Calculated properties

We ran HSE06 on Co on Si's site in diamond cubic Si (Fd-3m) (neutral, 1 unpaired electron) (remark: rough, as its electronic state depends on the k-points) and found that its distance between Co and its nearest Si neighbour is 2.33 Å, its bond-stretching force constant k between Co and its nearest Si neighbor is 7.0 eV/Å², its cobalt–silicon separation for the 2nd through 4th closest neighboring silicon atoms is 2.34 Å and its radial force constant k_r between Co and each of the 2nd to 4th closest neighbouring Si atoms is 5.2 eV/Å².